Calculated properties

According to DFT (r2SCAN), Al2 As1 Ga2 N3 in P3m1 ((0001) plane strained biaxially by +1%) has a strain normal to the (0001) plane of -0.737 %.
According to TASK, Be1 C1 N2 in I-4m2 has a mean electron mass of 0.69 m_e.
According to LAK, delafossite PdCoO2 has a density of states within about 0.2 eV of the Fermi level of 0.124 states/eV per atom.
At the DFT (PBEsol) level, Fr2Rb3KH6 in Cm shows a mean electronic relative permittivity of 3.263 and a long-wavelength refractive index (mean over directions) of 1.806.
At the BEEF-vdW level, SrPdAu4 in Amm2 shows a density of states within about 0.4 eV of the Fermi level of 0.300 states/eV per atom.
According to r2SCAN+SOC, Mg2ZrPt3 in P4/mmm (on the lattice of Mg2TaPt3) has a density of states within about 0.2 eV of the Fermi level of 0.386 states/eV per atom.
According to SCAN, Cd1 Sn2 Y1 in P4/mmm has a volume of 24.4 Å³/atom.
According to PET-OMat-S (machine-learned potential), Mo1 W4 in P-1 has a volume of 16.1 Å³/atom.
According to DFT-LDA, Y3SnC in Pm-3m has a volume of 22.0 Å³/atom.
At the DFT (PBEsol) level, LaSnSbS6 in P312 shows a lowest optical phonon at the zone centre (negative if imaginary) of 54.38 cm⁻¹.
According to DFT (PBEsol), Ca1 Co2 Si2 in I4/mmm (ε_biax = +2.4% in the (001) plane, all other strains zero) (remark: without LO-TO splitting) has a top optical phonon of 374 cm-1.
At the HISS level, Al3 Ni1 Ti2 in R-3m (remark: doubtful: a missing or small moment may come from starting with too little spin, or none) shows a density of states within about 0.2 eV of the Fermi level of 0.501 states/eV per atom.
According to DFT-LDA, As5 P3 in P1 (remark: doubtful: it relaxed to a cell whose proportions differ from the given one's by over 8%) has a highest zone-centre vibration of the computed cell of 346.6 cm⁻¹.
At the rSCAN level, Cu1 Hg1 in R-3m shows a density of states within about 0.4 eV of the Fermi level of 0.250 states/eV per atom.
According to DFT (r2SCAN), Cu3AgIn2 in P1 has an energy of formation of 0.02 eV/atom.
At the DFT (PBEsol) level, BaMgS2O8 in P-3m1 shows a static permittivity of 7.5.
At the hybrid DFT (HSE06) level, thortveitite-type scandium pyrosilicate (+1% [001] uniaxial strain, lateral dimensions fixed) shows a calculated smallest direct gap of 6.525 eV.
At the DFT-LDA level, Bi3 Ga1 Zr2 in P-4m2 shows a calculated band gap of 0.00 eV.
According to rSCAN, molybdenum trisulphide (MoS3) in P6_3 has a calculated smallest direct gap of 0.779 eV.
According to DFT (r2SCAN), Al1 B1 N2 in P3m1 (ε_biax = +1% in the (0001) plane, all other strains zero) has a mean distance to the nearest neighbour of 1.649 Å, a shortest distance from Al to its first shell of neighbours of 1.807 Å and a longest distance from Al to its first shell of neighbours of 1.889 Å.
According to r2SCAN+D3(BJ)-ATM, Ag1 Cu1 Nb3 in I4mm has a volume of 16.5 Å³/atom.
At the GFN1-xTB (tight binding) level, Al3 As4 Ga2 P1 in Imm2 (at p = 2 GPa) (remark: without LO-TO splitting) shows a top optical phonon of 398 cm-1.
At the HISS+SOC level, calcium zirconium oxide (CaZrO3) in Cmcm shows an elastic Debye temperature of 557.9 K.
At the DFT-LDA level, Cu2 In2 Y1 Zr1 in P-6m2 shows a density of states within about 0.2 eV of the Fermi level of 0.803 states/eV per atom.
At the WC level, Cd1 Hg1 Se3 Te1 Zn2 in P1 (remark: doubtful: it includes the strain energy of another functional's geometry) shows an energy of mixing from Cd2Zn2Se3Te and Hg2Zn2Se3Te in the C2 structure of 0.290 meV/atom.
According to TASK, Cd2 Cl7 Na3 in I4/mmm has a mean electron mass of 0.56 m_e.
At the hybrid DFT (HSE06) level, Ag1 Ba2 Cu1 S4 in P4/mmm shows an energy of formation of -1.15 eV/atom.
At the PET-OMAD-S (machine-learned potential) level, Ca2 S4 Te1 Zn3 in R3m shows a lowest optical phonon at the zone centre (negative if imaginary) of -29.10 cm⁻¹.
At the PET-OMat-S (machine-learned potential) level, Rh4 S1 Sc4 Te3 in P-43m shows a bulk modulus of 117 GPa.
At the DFT (r2SCAN) level, Ga1 Li1 Pt1 in P6_3/mmc shows a density of 10.35 g/cm³, a mean distance to the nearest neighbour of 2.561 Å, a lattice constant a of 4.369 Å, a lattice constant c of 5.274 Å and a mean distance from the Li site to its 14 nearest neighbours of 2.816 Å.
According to DFT (r2SCAN), Br1 F2 Rb1 in P6_3/mmc has a mean electronic relative permittivity of 2.110, a long-wavelength refractive index (mean over directions) of 1.453 and a birefringence (extraordinary less ordinary index) of 0.203.
At the HLE17 level, Ca1 K1 O4 Pb1 Rb1 in P2/m shows a hole mass (harmonic mean over directions) of 1.743 m_e.